Computed values

Task: estimate the DFT (r2SCAN) result for Fe_Zr in m-zirconium oxide (total magnetization (μB): 5 for q = +1, 4 for q = 0) (remark: the spin is unsure).
Answer: configuration-coordinate difference ΔQ between the q = +1 and q = 0 equilibrium geometries 2.32 amu^½ Å and largest atomic displacement between the +1 and 0 charge states 0.18 Å

Q: What does r2SCAN ΔSCF on r2SCAN+rVV10 geometries give for a Cl atom (bonded to Ta) of intact adsorbed TaCl5 on bare W(110) (coverage 0.88 per nm²) (remark: not checked against measurements; partly dissociated, with a bond stretched by over 18%; at best metastable, as a reacted form is lower)?
A: The initial-state part of the Cl 2p3/2 shift (relative to Cl bonded to Ta in gaseous TaCl5, a mean over 5 such atoms, after adding the adsorbate-free surface's work function) is -0.83 eV.

Task: estimate the r2SCAN+rVV10 result for a single Sb adatom at a close-packed step of Nb(110) (remark: this method missed its lab check on barriers; the program warned about an electronic state; the slab's magnetism may be an artefact).
Answer: terrace hopping barrier, upper terrace 0.335 eV, descent saddle-point energy for the hop mechanism, relative to the upper-edge adsorption site 1.087 eV, Ehrlich-Schwoebel (ES) barrier, hopping mechanism, as descent saddle minus terrace saddle 0.777 eV, exchange barrier for interlayer transport down the step, measured from the upper-edge site 0.568 eV and excess energy of the exchange-descent transition state over the terrace-diffusion transition state 0.258 eV

Task: estimate the r2SCAN ΔSCF result for an O atom (neighbours Ga at 1.87 Å (which has 4 O), Ga at 1.89 Å (4 O), Ga at 2.04 Å (5 O); 3.32 Å from the defect) at an O vacancy with one H 2.5 Å away (charge -1; as H on metal; the missing O was bonded to 2 Ga and 2 Zn; the metals nearest to the vacant site are Zn at 1.6 Å, Ga at 2.1 Å, Ga at 2.2 Å, Zn at 2.4 Å and Ga at 3.6 Å) in amorphous Ga-Zn oxide (Ga:Zn = 2:1) (remark: not checked against measurements; a learned potential made the glass; metals trap two of the electrons; without the cell's charged background, about 0.2 eV higher per unit of positive charge).
Answer: XPS chemical shift ΔEb of the O 1s level relative to its mean in the defect-free film 0.06 eV

Q: What does hybrid DFT (HSE06) give for a C adatom dangling bond above a second-layer C, backed by three Si, near the SiO2/4H-SiC interface on the polar faces (0.5 Å into the amorphous SiO2 from interface 1, the Si face, (0001), of 4H-SiC against SiO2, total charge 0, reaction: among the atoms of C• + H2O, a step that breaks Si-C and O-H and forms C-H) (remark: one path at one site in one model; not checked against measurements)?
A: The final-state energy relative to the isolated neutral dangling bond and gas-phase H2O is -3.06 eV.

Q: What does HSE06 ΔSCF give for an O atom (bonded to 1 H at 0.98 Å, 1 Zn at 2.00 Å and 2 In at 2.11 to 2.50 Å; bonded to the added H; 6.6 Å into the amorphous In3GaZn2O8 from the other interface) at W on In's site with added H (charge +4; 7.1 Å into the amorphous In3GaZn2O8 from the interface) in a stack of all-amorphous Al2O3-on-In3GaZn2O8 stack (remark: atoms' shifts narrowly missed their lab check; one small model of the interface; includes a wider rearrangement of the stack)?
A: The EB(O 1s, with defect) − EB(O 1s, same atom without defect) is 3.07 eV.

Task: estimate the HSE06 ΔSCF on r2SCAN geometries result for the (Si_Y–N_O) defect complex in C-type yttrium(III) oxide (charge -2, on the Y site with 6 O at 2.25 to 2.33 Å, atom: N with 1 Si at 1.72 Å and 3 Y at 2.33 to 2.40 Å, part of the defect) (remark: such values missed their lab check).
Answer: N 1s BE shift referenced to the nitrogen-on-oxygen defect with charge -1 0.55 eV

Task: estimate the hybrid DFT (HSE06) result for an N vacancy near the interface of Si3N4 on the polar faces of Al0.25Ga0.75N (1.8 Å into the amorphous Si3N4 from interface 2, the N face, (000-1), of Al0.25Ga0.75N against Si3N4, total charge +2, reaction: H in the N vacancy → the vacancy + H on a nearby anion) (remark: one path at one site in one model; not checked against measurements).
Answer: activation barrier in the forward direction 3.13 eV, energy of the transition state relative to the final state 1.35 eV and reaction energy (negative = exothermic) 1.77 eV

Task: estimate the r2SCAN+rVV10 with HSE06 band edges result for B on Se's site in As2Se3 (space group C2/m) (on the 4i site with 3 As neighbours at a mean 2.64 Å) (remark: a lower state may be missing; this method missed its lab check on levels).
Answer: zero-phonon line (ZPL) for hole capture at q = +2 0.76 eV, structural relaxation energy after a defect of charge +2 captures a hole 0.55 eV and classical nonradiative hole-trapping barrier (defect charge +2 before capture) 0.02 eV

Q: What does optB88-vdW//rev-vdW-DF2 give for CH3CH(CH2)CH3* → CH3C(CH2)CH3* + H* on Al-terminated θ-CuAl2(001) with 8.2 N/nm² preadsorbed (simulation cell of 1.46 nm² in the surface plane) (remark: the same calculation in rev-vdW-DF2 missed its lab check on clean surfaces' barriers; the surface itself rearranges; the layer rearranges into a higher form than its reference, and a lower one may exist; the layer rearranges into a lower form than its reference; the layer has a lower arrangement that the search missed; the search may have missed a lower arrangement of the layer; may include a further rebuilding of the surface)?
A: The transition-state energy relative to the separately adsorbed products is 1.15 eV.

Q: What does harmonic transition-state theory on rev-vdW-DF2 give for the reaction Ti(CH3)2Cp2* + H* → Ti(CH3)2(Cp)* + CpH* on Si/Ti-terminated C54-TiSi2(131) (axes a < b < c) (remark: this method missed its lab check on barriers; the path may rise further; only an estimate, as no saddle converged)?
A: The common logarithm of the rate constant of the forward reaction in s⁻¹ per site, at 200 °C and unit coverages is 6.7, the common logarithm of the rate constant of the forward reaction in s⁻¹ per site, at 300 °C and unit coverages is 7.7, the common logarithm of the rate constant of the forward reaction in s⁻¹ per site, at 400 °C and unit coverages is 8.4 and the log10 of the reverse rate coefficient in s⁻¹ per surface site at 300 °C, for unit coverages of the reacting species is -3.3.

Task: estimate the HSE06 on r2SCAN geometries result for an O atom (bonded to 2 In and 2 Zn; 3.35 Å from the defect) at an O vacancy (charge 0; the missing O was bonded to 1 In, 1 Ga and 2 Zn; nearest metals Ga at 1.6 Å, Zn at 1.7 Å, In at 2.1 Å, Zn at 2.6 Å and Ga at 3.3 Å) in amorphous 1:1:4 indium-gallium-zinc oxide (remark: such values missed their lab check; a learned potential made the glass; the sign means little, as η is near 1).
Answer: C_Q(¹⁷O) 2.32 MHz

Task: estimate the TASK result for a-ZrO2/a-Al2O3 interface with a nearby oxygen vacancy (a-Al2O3 side of interface 1, d = 0.9 Å) (remark: one site in one model; shallow levels aren't counted; includes a wider rearrangement of the stack; a lower structure may be missing).
Answer: stable charge state q at EF = EV (amorphous ZrO2) 2 e and stable defect charge for the Fermi level at the bottom of the conduction band of amorphous ZrO2 0.00 e

Task: estimate the r2SCAN with semicore states result for an O atom (bonded to 4 Zn at 1.95 to 2.05 Å) in amorphous In-Zn oxide (In:Zn = 1:5) (defect-free, quenched sample 4) (remark: such values missed their lab check; a learned potential made the glass).
Answer: C_Q(¹⁷O) 3.20 MHz

Task: estimate the TASK result for V_O with 2 added H near the a-Al2O3/a-SiO2 interface (a-Al2O3 side of interface 1, d = 2.6 Å) (remark: one site in one model; a metastable level in HSE06; the passivant doesn't stay bonded at the defect; the same calculation in HSE06 missed its lab check).
Answer: +1/0 CTL referenced to the VBM of amorphous Al2O3 1.08 eV

Q: What does ωB97M-V//r2SCAN+rVV10 give for the reaction Zr* + 4 F* + 3 C2H6(g) → Zr vacancy + ZrF(C2H5)3(g) + 3 HF(g) at a top Zr atom (originally bonded to 6 F) on β-ZrF4 (-111) surface (lateral cell area of 1.80 nm²) (remark: r2SCAN+rVV10 missed its lab check on which materials etch)?
A: The overall reaction energy, normalized per atom removed is 10.26 eV.

Q: What does r2SCAN+rVV10 give for polar o-HfO2 (Pca21) with 12.5% La on the cation sublattice, 3.12% compensating vacancies on the O sublattice and sequential dopant filling of neighboring cation planes normal to the a axis (fully relaxed (zero stress), Hf28La4O62 supercell, single ferroelectric domain, Voigt axes 1 ∥ long lattice vector and 3 ∥ P counted from fluorite)?
A: The frozen-ion piezoelectric constant e33 is 0.47 C/m², the e33, ionic part is -1.15 C/m² and the clamped-ion C33 is 426 GPa.

Q: What does RPBE give for an individual Au adatom at the Hf(0001) B-step with triangular microfacets (remark: the same calculation in r2SCAN+rVV10 missed its lab check on barriers; the program warned about an electronic state)?
A: The descent saddle-point energy for the hop mechanism, relative to the upper-edge adsorption site is 0.543 eV and the Ehrlich-Schwoebel (ES) barrier, hopping mechanism, as descent saddle minus terrace saddle is 0.412 eV.

Task: estimate the optB88-vdW//rev-vdW-DF2 result for the surface step Si3H8* + F* → SiH3SiH2SiH2* + HF* on the Si-terminated Mo3Si(110) surface carrying 14.8 preadsorbed F per nm² (simulation cell of 1.35 nm² in the surface plane) (remark: the same calculation in rev-vdW-DF2 missed its lab check on clean surfaces' barriers; the layer has a lower arrangement that the search missed; the barrier may be too high, as the path starts above the reactants' lowest state; the surface itself rearranges; the layer rearranges into a higher form than its reference, and a lower one may exist; may include a further rebuilding of the surface; it binds differently on the clean surface).
Answer: ΔEa,app (covered − clean), with gas-phase reference states 2.84 eV

Task: estimate the HSE06-D3(BJ)//r2SCAN+rVV10 result for the reaction O-H* + SiH3(NiPr2) → O-SiH3* + HNiPr2 (first ligand exchange) on hydroxylated rutile SnO2(110), with 4.7 terminal OH and 4.7 bridging OH per nm² (1.29 nm² cell) (remark: r2SCAN+rVV10 missed its lab check on barriers; a higher saddle may lie on the way; a lower path may exist; other bonds change too; sensitive to the slab's thickness).
Answer: Ea (relative to the adsorbed state) 0.22 eV, saddle-point energy relative to the separated reactants -0.45 eV and overall barrier height, largest energy difference between any state and a later, higher one, counting desorption 0.22 eV

Task: estimate the ωB97M-V/SMD//B3LYP-D4 result for aqueous H3PO4 + H3O⁺ + Si(OSiH3)3-OSiH3 (SiO2 cluster model), intermediate of Si-O bond cleavage (3 further explicit waters, etchant at 1 mol/L, its parts already together, associative path; at this point: adduct).
Answer: Wiberg bond index (WBI) for the Si-O bond to the departing group 0.39, intrinsic atomic orbital partial charge on the central silicon atom 1.87 e and q_IAO(leaving O) -0.84 e

Q: What does HISS give for the (Na_i–Ge_Si) defect complex in quartz (silicon(IV) oxide) (space group P3_221, No. 154) (total magnetization (μB): 0 for q = +1, 1 for q = 0, metastable minimum for q = +1) (remark: one charge is never the lowest (negative U); such values missed their lab check)?
A: The E_abs for electron photoemission to the conduction band from q = 0 (vertical) is 5.46 eV and the vertical photoluminescence energy for hole capture at charge 0 is 3.51 eV.

Task: estimate the rev-vdW-DF2 result for an ordered monolayer of the phosphonic acid C11H23O3P (R-PO(OH)2 → RPO3H* + H*, R = undec-10-enyl, H* on a surface anion) on TiO2 (anatase, (101) surface, no adsorbates) (packing density 3.45 molecules/nm², 2 per supercell).
Answer: tail gauche bond count 0 per cell, mean number of adsorbate–substrate bonds 1.5 per molecule and mean bonding distance between oxygen in the molecule and titanium in the surface 2.00 Å

Task: estimate the optB88-vdW//rev-vdW-DF2 result for C2H5 adsorbed on Mo(110) precovered with 1.1 PhMe per nm² (simulation cell of 1.75 nm² in the surface plane) (remark: the same calculation in rev-vdW-DF2 missed its lab check on clean surfaces).
Answer: formation energy with CH4(g) and H2(g) as reference states 0.57 eV